First-principles data

Task: estimate the ωB97M-V/SMD//B3LYP-D4 with no outer waters result for the C<sub>4</sub>H<sub>13</sub>N<sub>3</sub> molecule in water (singlet; ligand, in any protonation state: diethylenetriamine).
Answer: HOMO energy -8.738 eV, lowest unoccupied molecular orbital (LUMO) energy (state may be diffuse) 1.395 eV, continuum solvation free energy ΔG<sub>solv</sub> -45.1 kJ mol⁻¹ and dipole moment μ 3.00 D

Q: What does ωB97M-V/SMD//B3LYP-D4 with no outer waters give for aqueous [Ag(NO3)(H2O)3] (distorted tetrahedral, singlet, ligand bound by 1 O; ligand, in any protonation state: nitrate)?
A: The HOMO energy is -9.850 eV, the lowest unoccupied molecular orbital (LUMO) energy (state may be diffuse) is 0.309 eV, the continuum solvation free energy ΔG<sub>solv</sub> is -146.2 kJ mol⁻¹ and the dipole moment μ is 17.10 D.

Q: What does ωB97M-V/SMD//B3LYP-D4 with no outer waters give for aqueous [TiO(C3H4O4)(H2O)4]²⁺ (distorted octahedral, singlet, ligand bound by 1 carboxyl O, protonated at carboxyl O ×2; ligand, in any protonation state: malonate)?
A: The HOMO energy is -11.566 eV, the lowest unoccupied molecular orbital (LUMO) energy (state may be diffuse) is -0.136 eV, the continuum solvation free energy ΔG<sub>solv</sub> is -884.5 kJ mol⁻¹ and the molecular dipole moment referenced to the center of mass is 5.24 D.

Q: What does ωB97M-V/SMD//B3LYP-D4 with no outer waters give for [Sr(NO<sub>3</sub>)(H<sub>2</sub>O)<sub>8</sub>]⁺ in aqueous solution (capped square antiprismatic, singlet, ligand bound by 1 O; ligand, in any protonation state: nitrate)?
A: The HOMO energy is -10.280 eV, the lowest unoccupied molecular orbital (LUMO) energy (state may be diffuse) is 0.339 eV, the continuum solvation free energy ΔG<sub>solv</sub> is -386.8 kJ mol⁻¹ and the molecular dipole moment referenced to the center of mass is 21.84 D.

Q: What does ωB97M-V/SMD//B3LYP-D4 with no outer waters give for the [Ta(C<sub>4</sub>H<sub>2</sub>O<sub>4</sub>)(OH)<sub>3</sub>(H<sub>2</sub>O)] species in an aqueous medium (octahedral, singlet, ligand bound by 2 carboxyl O; ligand, in any protonation state: maleate)?
A: The HOMO energy is -10.323 eV, the lowest unoccupied molecular orbital (LUMO) energy (state may be diffuse) is 0.000 eV, the continuum solvation free energy ΔG<sub>solv</sub> is -169.4 kJ mol⁻¹ and the dipole moment μ is 12.59 D.

Q: What does ωB97M-V/SMD//B3LYP-D4 with no outer waters give for the aqueous species Co(C<sub>5</sub>H<sub>5</sub>N)(H<sub>2</sub>O)<sub>5</sub>²⁺ (octahedral, quartet, ligand bound by 1 ring N; ligand, in any protonation state: pyridine)?
A: The HOMO energy is -10.022 eV, the lowest unoccupied molecular orbital (LUMO) energy (state may be diffuse) is 0.307 eV, the continuum solvation free energy ΔG<sub>solv</sub> is -815.4 kJ mol⁻¹ and the molecular dipole moment referenced to the center of mass is 5.16 D.

Q: What does ωB97M-V/SMD//B3LYP-D4 with no outer waters give for [TeF<sub>6</sub>(OH)]⁻ dissolved in water (pentagonal-bipyramidal geometry, singlet state)?
A: The HOMO energy is -12.232 eV, the lowest unoccupied molecular orbital (LUMO) energy (state may be diffuse) is -1.673 eV, the continuum solvation free energy ΔG<sub>solv</sub> is -223.9 kJ mol⁻¹ and the molecular dipole moment referenced to the center of mass is 3.49 D.

Task: estimate the ωB97M-V/SMD//B3LYP-D4 with no outer waters result for aqueous [MoO2(C6H5O)(OH)(H2O)2] (distorted octahedral, singlet, ligand bound by 1 phenolic O; ligand, in any protonation state: phenolate).
Answer: HOMO energy -8.652 eV, lowest unoccupied molecular orbital (LUMO) energy (state may be diffuse) 0.079 eV, continuum solvation free energy ΔG<sub>solv</sub> -144.1 kJ mol⁻¹ and dipole moment μ 13.80 D

Q: What does ωB97M-V/SMD//B3LYP-D4 with no outer waters give for the [Co(OH)<sub>2</sub>(H<sub>2</sub>O)<sub>4</sub>] species in an aqueous medium (geometry: octahedral, multiplicity: 4)?
A: The HOMO energy is -8.922 eV, the lowest unoccupied molecular orbital (LUMO) energy (state may be diffuse) is 0.554 eV, the continuum solvation free energy ΔG<sub>solv</sub> is -177.4 kJ mol⁻¹ and the dipole moment μ is 0.12 D.

Q: What does ωB97M-V/SMD//B3LYP-D4 with no outer waters give for the aqueous [Hf(C<sub>6</sub>H<sub>5</sub>O<sub>7</sub>)(OH)<sub>3</sub>]²⁻ ion (distorted octahedral, singlet, ligand bound by 1 alcohol OH and 2 carboxyl O, protonated at coordinated alcohol O; ligand, in any protonation state: citrate)?
A: The HOMO energy is -9.700 eV, the lowest unoccupied molecular orbital (LUMO) energy (state may be diffuse) is 0.845 eV, the continuum solvation free energy ΔG<sub>solv</sub> is -733.8 kJ mol⁻¹ and the molecular dipole moment referenced to the center of mass is 8.72 D.

Task: estimate the ωB97M-V/SMD//B3LYP-D4 with no outer waters result for the [Cr(OH)<sub>3</sub>(H<sub>2</sub>O)<sub>3</sub>] species in an aqueous medium (geometry: octahedral, multiplicity: 4).
Answer: HOMO energy -9.381 eV, lowest unoccupied molecular orbital (LUMO) energy (state may be diffuse) 0.601 eV, continuum solvation free energy ΔG<sub>solv</sub> -182.4 kJ mol⁻¹ and dipole moment μ 8.98 D

Q: What does ωB97M-V/SMD//B3LYP-D4 with no outer waters give for aqueous-phase C<sub>7</sub>H<sub>4</sub>O<sub>3</sub>²⁻ (singlet; ligand, in any protonation state: salicylate)?
A: The HOMO energy is -7.191 eV, the lowest unoccupied molecular orbital (LUMO) energy (state may be diffuse) is 1.165 eV, the continuum solvation free energy ΔG<sub>solv</sub> is -875.1 kJ mol⁻¹ and the molecular dipole moment referenced to the center of mass is 13.85 D.